Calculated properties

Crystal	Symmetry	System	Theory	Remark	Result
SrVNiAs2	I-4m2	neutral Ni vacancy, 25-atom cell	r2SCAN+rVV10	-	electronic density of states near the Fermi level (within about 0.4 eV) 0.467 states/eV per atom; spin polarization P close to the Fermi level 48.48 %; total spin moment m$_s$ of the cell 5.151 μB; maximum local spin moment 1.534 μB
Pt$_2$Mo$_3$W$_3$	#99	gallium at the platinum position (next to 4 Mo and 8 W), 1-in-8 replacement	r2SCAN meta-GGA	-	electronic density of states near the Fermi level (within about 0.4 eV) 0.698 states/eV per atom
Hf2Ta2S4Te3Se	-	sheet	r2SCAN meta-GGA	-	electronic density of states near the Fermi level (within about 0.4 eV) 0.398 states/eV per atom; enthalpy of mixing from the two-dimensional end members HfTaS$_2$Se$_2$ and HfTaS$_2$Te$_2$ of the same structure type 0.874 meV per atom
NbWMo2Se8	Imm2	neutral Se vacancy (site 3 of 4), 24-atom cell	HLE17	-	electronic density of states near the Fermi level (within about 0.4 eV) 0.411 states/eV per atom
AuIn2	Fm-3m	Ge substituting for In, 1 in 16	LDA+SOC	-	electronic density of states near the Fermi level (within about 0.4 eV) 0.334 states/eV per atom
Sc4SeS2	R-3m	neutral S vacancy, 28-atom cell	r2SCAN meta-GGA	-	electronic density of states near the Fermi level (within about 0.4 eV) 0.647 states/eV per atom
Mg3Cd5Si4	P-43m	-	SCAN	-	electronic density of states near the Fermi level (within about 0.4 eV) 0.128 states/eV per atom; formation energy referenced to the Fm$\bar{3}$m phases of Mg$_2$Si and Cd$_2$Si -23.88 meV per atom
trinickel silicide	#139	neutral missing nickel atom (site 1 of 3), 32-site supercell	HISS	-	electronic density of states near the Fermi level (within about 0.4 eV) 0.463 states/eV per atom
Cu$_2$Zr$_2$GeSiSb$_2$	#115	neutral copper-on-silicon antisite defect, 32-site supercell	DFT-LDA	-	electronic density of states near the Fermi level (within about 0.4 eV) 0.285 states/eV per atom
Sc4CuC2Sb	P-6m2	Pb substituting for Sb, 1 in 4	r2SCAN meta-GGA	doubtful: the cells may differ in a second way, such as a distortion that only some of them made, so their differences needn't come from the stated change	electronic density of states near the Fermi level (within about 0.4 eV) 0.475 states/eV per atom
GaPt$_3$O$_8$	#166	germanium at the gallium position, 1-in-4 replacement	HSE03	-	electronic density of states near the Fermi level (within about 0.4 eV) 0.481 states/eV per atom
RuMo$_3$	#223	cobalt at the ruthenium position, doped with 25% cobalt	HSE12s	-	electronic density of states near the Fermi level (within about 0.4 eV) 0.753 states/eV per atom; spin polarization P close to the Fermi level 3.27 %; total spin moment m$_s$ of the cell 3.45 μB; maximum local spin moment 2.516 μB
Ti2CrIr intermetallic	Fm-3m, No. 225	-	DFT (PBEsol)	-	electronic density of states near the Fermi level (within about 0.4 eV) 0.889 states/eV per atom; spin polarization P close to the Fermi level -33.23 %; maximum local spin moment 0.761 μB
ZrNbAl4	F-43m	neutral Nb vacancy, 24-atom cell	optB88-vdW	-	electronic density of states near the Fermi level (within about 0.4 eV) 0.533 states/eV per atom
NiAl7	Fm-3m	Zn substituting for Al (next to 12 Al), 1 in 28	MS-PBEl	-	electronic density of states near the Fermi level (within about 0.4 eV) 0.423 states/eV per atom
TaNb4VC3	P3m1	Ge substituting for C (next to 3 Nb and 3 V), 1 in 12	DFT (PBEsol)	-	electronic density of states near the Fermi level (within about 0.4 eV) 0.601 states/eV per atom
InRh$_3$Mg$_3$	#166	cobalt at the rhodium position, doped with 16.7% cobalt	SCAN+rVV10	-	electronic density of states near the Fermi level (within about 0.4 eV) 0.455 states/eV per atom
In$_8$As$_3$Sb$_5$	#2	-	DFT-LDA	-	electronic density of states near the Fermi level (within about 0.4 eV) 0.547 states/eV per atom
Sc$_5$Mg	#187	lutetium at the scandium position (site 1 of 3), 1-in-20 replacement	BEEF-vdW	-	electronic density of states near the Fermi level (within about 0.4 eV) 1.695 states/eV per atom
NiPt$_2$Co$_3$Fe$_6$	#99	-	r2SCAN meta-GGA	doubtful: it relaxed to a cell whose proportions differ from the given one's by over 8%	electronic density of states near the Fermi level (within about 0.4 eV) 0.662 states/eV per atom; spin polarization P close to the Fermi level -62.17 %; maximum local spin moment 3.364 μB
Ca4PdAg	P4/mcc	Ni substituting for Pd, 1 in 4	MS1	-	electronic density of states near the Fermi level (within about 0.4 eV) 0.650 states/eV per atom
EuRbS$_2$	#166	arsenic at the sulfur position, 1-in-14 replacement	r2SCAN meta-GGA	-	electronic density of states near the Fermi level (within about 0.4 eV) 0.562 states/eV per atom; spin polarization P close to the Fermi level 93.92 %; total spin moment m$_s$ of the cell 41 μB; maximum local spin moment 6.398 μB
ZnIrSr$_2$	#160	neutral strontium self-interstitial, 28-site supercell	SG4	-	electronic density of states near the Fermi level (within about 0.4 eV) 0.616 states/eV per atom
Ti$_7$C$_3$N$_4$	#166	boron at the nitrogen position (site 2 of 2), doped with 8.33% boron	HSE06 hybrid DFT	-	electronic density of states near the Fermi level (within about 0.4 eV) 0.232 states/eV per atom
Ni$_2$Co$_2$GeSi$_3$	#6	neutral missing silicon atom (next to 4 Co, 2 Ni and 2 Si), 32-site supercell	HSE06 hybrid DFT	-	electronic density of states near the Fermi level (within about 0.4 eV) 0.219 states/eV per atom
D019 GaFe$_3$	-	silver at the iron position, doped with 16.7% silver	HSE06 hybrid DFT	-	electronic density of states near the Fermi level (within about 0.4 eV) 0.336 states/eV per atom; spin polarization P close to the Fermi level -29.84 %; total spin moment m$_s$ of the cell 13.73 μB; maximum local spin moment 2.998 μB
NiPtS$_4$	#2	-	r2SCAN+D3(BJ)	-	electronic density of states near the Fermi level (within about 0.4 eV) 0.293 states/eV per atom; arithmetic mean of the Voigt and Reuss shear moduli 34.08 GPa; modulus of elasticity (Hill average) 83.75 GPa; Hill-averaged Poisson ratio 0.229
TiBaH$_4$	#166	-	OFR2	doubtful: the cell's symmetry or starting geometry may have kept it from a lower structure	electronic density of states near the Fermi level (within about 0.4 eV) 0.470 states/eV per atom
Ti$_6$NbZrSi$_8$	#10	-	r2SCAN meta-GGA	-	electronic density of states near the Fermi level (within about 0.4 eV) 0.552 states/eV per atom
Ti$_4$SrO$_8$	#166	hafnium at the titanium position (site 1 of 2), 1-in-8 replacement	r2SCAN meta-GGA	-	electronic density of states near the Fermi level (within about 0.4 eV) 0.604 states/eV per atom
NbTaY$_2$Si$_2$	#115	neutral tantalum self-interstitial, 24-site supercell	r2SCAN meta-GGA	-	electronic density of states near the Fermi level (within about 0.4 eV) 0.598 states/eV per atom
Ni$_3$VSe$_4$	#215	chromium at the nickel position, 1-in-12 replacement	optB88-vdW	-	electronic density of states near the Fermi level (within about 0.4 eV) 0.799 states/eV per atom; spin polarization P close to the Fermi level -4.83 %; total spin moment m$_s$ of the cell 0.600 μB; maximum local spin moment 1.861 μB